Calculated properties

lone Ag ad-atom directly on InP(110), with no layer in between, adsorbed without reacting with the surface / HSE06+D3(BJ)//r2SCAN+rVV10 (remark: the same calculation in r2SCAN+rVV10 missed its lab check) / single-atom adsorption strength relative to the gas-phase atom (higher = more strongly bound): 1.78 eV
single Mn adatom on monolayer h-BN, adsorbed without reacting with the surface / HSE06+D3(BJ)//r2SCAN+rVV10 (remark: the same calculation in r2SCAN+rVV10 missed its lab check) / single-atom adsorption strength relative to the gas-phase atom (higher = more strongly bound): 0.32 eV
single Al adatom on hydroxylated α-Al2O3(0001), with 15.3 bridging OH per nm², adsorbed without reacting with the surface / DFT-PBEsol (remark: the same calculation in r2SCAN+rVV10 missed its lab check) / single-atom adsorption strength relative to the gas-phase atom (higher = more strongly bound): 1.31 eV
a single W adatom on β-Si3N4(0001) with 6.0 Si-H and 6.0 NH per nm², including any reaction with the surface / HSE06+D3(BJ)//r2SCAN+rVV10 (remark: the same calculation in r2SCAN+rVV10 missed its lab check; it reacts with the surface, and a lower structure may well be missing) / single-atom adsorption strength relative to the gas-phase atom (higher = more strongly bound): 2.02 eV
lone Rh ad-atom directly on GaAs(110), with no layer in between, allowing chemical reaction with the surface / r2SCAN+rVV10 (remark: this method missed its lab check; it reacts with the surface, and a lower structure may well be missing) / single-atom adsorption strength relative to the gas-phase atom (higher = more strongly bound): 4.51 eV
single Co adatom on α-cristobalite SiO2(101) with 4.9 F per nm², adsorbed without reacting with the surface / HSE06+D3(BJ)//r2SCAN+rVV10 (remark: the same calculation in r2SCAN+rVV10 missed its lab check) / single-atom adsorption strength relative to the gas-phase atom (higher = more strongly bound): 0.08 eV
single Ti adatom on 4H-SiC(0001), with one H on each top Si atom, allowing chemical reaction with the surface / r2SCAN+rVV10 (remark: this method missed its lab check; it reacts with the surface, and a lower structure may well be missing) / single-atom adsorption strength relative to the gas-phase atom (higher = more strongly bound): 1.30 eV
lone Au ad-atom directly on AlN(10-10), with no layer in between, adsorbed without reacting with the surface / DFT-PBEsol (remark: the same calculation in r2SCAN+rVV10 missed its lab check) / single-atom adsorption strength relative to the gas-phase atom (higher = more strongly bound): 2.30 eV
individual iridium atom on a bare (010)-oriented alpha-MoO<sub>3</sub> substrate, adsorbed without reacting with the surface / r2SCAN+rVV10 (remark: this method missed its lab check) / single-atom adsorption strength relative to the gas-phase atom (higher = more strongly bound): 4.30 eV
single W adatom on Si(100)-(2×1), with one OH and one H on each dimer, and every OH on the same side of the row, allowing chemical reaction with the surface / DFT-PBEsol (remark: the same calculation in r2SCAN+rVV10 missed its lab check; an atom lies within the surface; it reacts with the surface, and a lower structure may well be missing) / single-atom adsorption strength relative to the gas-phase atom (higher = more strongly bound): 5.71 eV
isolated Ru adatom on clean m-ZrO<sub>2</sub>(-111), adsorbed without reacting with the surface / DFT-PBEsol (remark: the same calculation in r2SCAN+rVV10 missed its lab check; rests on an intact structure that is metastable against reacting with the surface) / single-atom adsorption strength relative to the gas-phase atom (higher = more strongly bound): 3.61 eV
single Cu adatom on θ-TaN(0001), with a full layer of NH in the places of the next N, adsorbed without reacting with the surface / RPBE (remark: the same calculation in r2SCAN+rVV10 missed its lab check; an idealized termination) / single-atom adsorption strength relative to the gas-phase atom (higher = more strongly bound): 0.83 eV
lone Mo ad-atom directly on RuAl(110), with no layer in between, adsorbed without reacting with the surface / DFT-PBEsol (remark: the same calculation in r2SCAN+rVV10 missed its lab check) / single-atom adsorption strength relative to the gas-phase atom (higher = more strongly bound): 5.69 eV
lone In ad-atom directly on TiN(100), with no layer in between, adsorbed without reacting with the surface / DFT-PBEsol (remark: the same calculation in r2SCAN+rVV10 missed its lab check) / single-atom adsorption strength relative to the gas-phase atom (higher = more strongly bound): 1.87 eV
single In adatom supported on a MoS<sub>2</sub> monolayer sheet, adsorbed without reacting with the surface / DFT-PBEsol (remark: the same calculation in r2SCAN+rVV10 missed its lab check) / single-atom adsorption strength relative to the gas-phase atom (higher = more strongly bound): 1.30 eV
single tungsten atom on the (110) face of tantalum, adsorbed without reacting with the surface / r2SCAN+rVV10 (remark: this method missed its lab check) / single-atom adsorption strength relative to the gas-phase atom (higher = more strongly bound): 6.49 eV
single platinum atom on the (100) face of copper, adsorbed without reacting with the surface / DFT-PBEsol (remark: the same calculation in r2SCAN+rVV10 missed its lab check; the program warned about an electronic state) / single-atom adsorption strength relative to the gas-phase atom (higher = more strongly bound): 5.59 eV
a single Ir adatom on bare ZrN(100), unreacted with the surface / RPBE (remark: the same calculation in r2SCAN+rVV10 missed its lab check) / single-atom adsorption strength relative to the gas-phase atom (higher = more strongly bound): 4.83 eV
a single Rh adatom on Mo(110), with half a layer of O in threefold hollows (2×1), including any reaction with the surface / DFT-PBEsol (remark: the same calculation in r2SCAN+rVV10 missed its lab check; it reacts with the surface, and a lower structure may well be missing) / single-atom adsorption strength relative to the gas-phase atom (higher = more strongly bound): 5.61 eV
homoepitaxial Ag adatom on Ag(111), adsorbed without reacting with the surface / RPBE (remark: the same calculation in r2SCAN+rVV10 missed its lab check) / single-atom adsorption strength relative to the gas-phase atom (higher = more strongly bound): 1.54 eV
a single Rh adatom on W(110), with half a layer of O in threefold hollows (2×1), including any reaction with the surface / DFT-PBEsol (remark: the same calculation in r2SCAN+rVV10 missed its lab check; it reacts with the surface, and a lower structure may well be missing) / single-atom adsorption strength relative to the gas-phase atom (higher = more strongly bound): 5.92 eV
single W adatom on bare wurtzite ZnO(10-10), adsorbed without reacting with the surface / HSE06+D3(BJ)//r2SCAN+rVV10 (remark: the same calculation in r2SCAN+rVV10 missed its lab check; rests on an intact structure that is metastable against reacting with the surface) / single-atom adsorption strength relative to the gas-phase atom (higher = more strongly bound): 2.74 eV
a single Ta adatom on monolayer WSe2, unreacted with the surface / DFT-PBEsol (remark: the same calculation in r2SCAN+rVV10 missed its lab check; rests on an intact structure that is metastable against reacting with the surface) / single-atom adsorption strength relative to the gas-phase atom (higher = more strongly bound): 2.36 eV
a single Ir adatom on bare Ge(100), with buckled dimers (p(2×2)), including any reaction with the surface / rev-vdW-DF2 (remark: the same calculation in r2SCAN+rVV10 missed its lab check; it reacts with the surface, and a lower structure may well be missing) / single-atom adsorption strength relative to the gas-phase atom (higher = more strongly bound): 6.08 eV
single platinum atom on the (0001) face of cobalt, adsorbed without reacting with the surface / RPBE (remark: the same calculation in r2SCAN+rVV10 missed its lab check) / single-atom adsorption strength relative to the gas-phase atom (higher = more strongly bound): 4.40 eV
single Ni adatom on clean tetragonal W<sub>2</sub>N(001) (β-Mo<sub>2</sub>N structure), adsorbed without reacting with the surface / RPBE (remark: the same calculation in r2SCAN+rVV10 missed its lab check; rests on an intact structure that is metastable against reacting with the surface; the surface is metastable, as it has a lower form) / single-atom adsorption strength relative to the gas-phase atom (higher = more strongly bound): 3.91 eV
a single W adatom on bare GaN(10-10), unreacted with the surface / HSE06+D3(BJ)//r2SCAN+rVV10 (remark: the same calculation in r2SCAN+rVV10 missed its lab check) / single-atom adsorption strength relative to the gas-phase atom (higher = more strongly bound): 4.08 eV
lone Rh ad-atom directly on TiC(100), with no layer in between, adsorbed without reacting with the surface / RPBE (remark: the same calculation in r2SCAN+rVV10 missed its lab check) / single-atom adsorption strength relative to the gas-phase atom (higher = more strongly bound): 3.64 eV
a single Al adatom on monolayer 1T-PtSe2, unreacted with the surface / r2SCAN+rVV10 (remark: this method missed its lab check) / single-atom adsorption strength relative to the gas-phase atom (higher = more strongly bound): 2.02 eV
a single Ru adatom on bare Si0.5Ge0.5(100), with buckled dimers (p(2×2)), including any reaction with the surface / HSE06+D3(BJ)//r2SCAN+rVV10 (remark: the same calculation in r2SCAN+rVV10 missed its lab check; it reacts with the surface, and a lower structure may well be missing; the program warned about an electronic state) / single-atom adsorption strength relative to the gas-phase atom (higher = more strongly bound): 4.15 eV
a single Cu adatom on graphene, unreacted with the surface / DFT-PBEsol (remark: the same calculation in r2SCAN+rVV10 missed its lab check) / single-atom adsorption strength relative to the gas-phase atom (higher = more strongly bound): 0.55 eV